Simulation summary

Within r2SCAN+rVV10, LaScPt (P4/nmm, #129) is found to have an atomic volume of 25 Å3/atom. Within r2SCAN+rVV10, the (001) surface of Rb₂SrBr₄ (Pbam, #55) is found to have a surface energy of 0.3 J/m². Within r²SCAN, the (100) surface of AuGe₃₂Si₃₁ (P-43m, #215) is found to have a surface energy of 1.3 J/m². The (310) surface of Ti₃TlN (Pm-3m, #221) was studied in r²SCAN, where its surface energy equals 1.9 J/m². Within r2SCAN+rVV10, LiSr₈Mn₁₅Sb₁₆ (Cm, #8) is found to have a density of 5.20 g/cc, an energy relative to competing phases of 5 meV/atom, a cohesive energy of 3.52 eV atom⁻¹ and a density of states at the Fermi level of 0.14 per eV per atom. AcAlO3 (Pm-3m) was studied in HSE, where its computed Eg^dir equals 5.59 eV. Within r²SCAN, the (211) surface of VMo₂O₆ (P4₂/mnm, #136) is found to have a workfunction of 5.0 eV. Sn at the S position in rocksalt MgS was studied in r2SCAN, against HSE06's band edges, where its depth of the donor charge transition level from the CBM equals 1.56 eV, its acceptor charge transition level referenced to the VBM equals 2.75 eV, its defect PL peak position equals 1.66 eV and its classical capture barrier height in the configuration coordinate diagram equals 1.16 eV. Within r²SCAN, FeSi4P4 (P1) is found to have an atomic volume of 16 Å3/atom. The (210) surface of rocksalt SnAs was studied in r2SCAN+rVV10, where its workfunction equals 4.5 eV. Within r²SCAN, Co4Ni5 (I4/mmm) is found to have a density of 9.22 g/cc, an energy relative to competing phases of 23 meV/atom, a cohesive energy of 4.68 eV atom⁻¹ and a density of states at the Fermi level of 0.93 per eV per atom. NiRhGe (Pnma, #62) was studied in r²SCAN, where its atomic volume equals 13 Å3/atom. Sr6YAl(BO3)6 (R-3) was studied in r²SCAN, where its magnetic moment per atom equals 0.0 Bohr magnetons per atom. Within r²SCAN, LaRh₃ (Pm-3m, #221) is found to have a shear modulus G of 63 GPa and an E-modulus of 165 GPa. Within DD-r2SCANH with spin-orbit coupling, Ba(SCN)2 (C2/c) is found to have a lowest direct band-to-band transition energy minus band gap in DD-r2SCANH of 0.00 eV. The Na interstitial in ordered Sb₂Se₂.₆₂₅S₀.₃₇₅ (P-1, #2) was studied in r2SCAN+rVV10, against HSE06's band edges, where its depth of the donor charge transition level from the CBM equals 0.13 eV, its acceptor charge transition level referenced to the VBM equals 1.34 eV and its min(ET − EV, EC − ET) for the deepest defect level equals 0.13 eV.